First-principles data

Compound & Symmetry & Case & Functional & Remark & Surface energy γ [J m-2] \\
\hline
Zr$_{3}$SnO$_{8}$ & #2 & (112) facet & DFT-r2SCAN & - & 1.28 \\
BiCu$_{2}$O$_{4}$ & #88 & (101) facet & DFT-r2SCAN & - & 1.00 \\
CaMg8Be7Te16 & I-4 & (112) surface & DFT-r2SCAN & - & 0.53 \\
alpha-caesium molybdate & - & (001) facet & r2SCAN+rVV10 & - & 0.30 \\
BaPbO$_{3}$ (barium plumbate) & #74 & (101) facet & DFT-r2SCAN & - & 0.92 \\
GeSb$_{2}$Se$_{4}$ & #166 & (0001) facet & r2SCAN+D4 & - & 0.13 \\
SiC$_{6}$P$_{2}$H$_{18}$Cl$_{4}$ & #14 & (10$\bar{2}$) facet & r2SCAN+rVV10 & - & 0.12 \\
La2Te2S & Pnma & (301) surface & r2SCAN+rVV10 & - & 0.70 \\
Mg$_{13}$Ag$_{3}$ & #187 & (100) facet & DFT-r2SCAN & - & 0.72 \\
V$_{2}$Ru$_{3}$Si & #65 & (132) facet & DFT-r2SCAN & - & 2.41 \\
triclinic Ag16Al15BiS24Se8 & P1 & (112)-oriented surface & DFT-r2SCAN & - & 0.48 \\
Ag2ZnSnTeS3 & Cm & (111) surface & r2SCAN+rVV10 & - & 0.53 \\
TiV2Mo & Immm & (001) surface & DFT-r2SCAN & - & 2.39 \\
MnGa3(NO2)4(NO3)16 & P1 & (1-10) surface & r2SCAN+rVV10 & perhaps lowered by a distortion & 0.27 \\
Heusler ScCu2In & Fm-3m & (331) surface & DFT-r2SCAN & - & 1.53 \\
CuCrAs2Se6 & C2 & (13-1) surface & r2SCAN+rVV10 & perhaps lowered by a distortion & 0.36 \\